When gaseous AlMe2(NC4H8) (name: dimethyl(pyrrolidino)aluminium) is calculated with r2SCAN-D4//ωB97X-D3(BJ) (remark: not checked against measurements; the ion is at best metastable), the electron affinity E(optimized neutral) − E(optimized anion) is -0.03 eV and the vertical photodetachment energy of the anion is 0.61 eV. When gaseous TaOI (name: iodooxotantalum) is calculated with CCSD(T)//ωB97X-D3(BJ) (remark: not checked against measurements; a ground state's spin is unsure; lacks much of the ion's spin-orbit lowering), the electron affinity E(optimized neutral) − E(optimized anion) is 2.05 eV. We ran CCSD(T)//ωB97X-D3(BJ) on gaseous WCp (name: (cyclopentadienyl)tungsten) (remark: a ground state's spin is unsure; a structure keeps a stray imaginary mode) and found that its electron affinity E(optimized neutral) − E(optimized anion) is 1.02 eV. We ran r2SCAN-D4//ωB97X-D3(BJ) on gaseous ZrFCl (name: chlorofluorozirconium) (remark: not checked against measurements; a ground state's spin is unsure; this method's vertical and adiabatic electronic energies are in an impossible order, so at least one is poor) and found that its electron affinity E(optimized neutral) − E(optimized anion) is 0.96 eV. When gaseous Co(CO)(NO)(NCMe) (name: (acetonitrile)(carbonyl)(nitrosyl)cobalt) is calculated with PBE0-D3(BJ)//ωB97X-D3(BJ) (remark: not checked against measurements; the double hybrid and the other functionals disagree; the ion may have a lower form), the adiabatic electron affinity (rearranged anion) is 1.06 eV. When gaseous MoO (name: molybdenum monoxide) is calculated with B2GP-PLYP-D3(BJ)//ωB97X-D3(BJ) (remark: this method's mean absolute error is over its lab check's limit; a ground state's spin is unsure), the electron affinity E(optimized neutral) − E(optimized anion) is 1.05 eV. We ran CCSD(T)//ωB97X-D3(BJ) on gaseous AlH2(NiPr2) (name: (diisopropylamido)dihydridoaluminium) (remark: not checked against measurements; the ion is at best metastable) and found that its electron affinity E(optimized neutral) − E(optimized anion) is -0.02 eV and its vertical photodetachment energy of the anion is 0.63 eV. We ran r2SCAN-D4//ωB97X-D3(BJ) on gaseous MoCp (name: (cyclopentadienyl)molybdenum) and found that its electron affinity E(optimized neutral) − E(optimized anion) is 1.06 eV.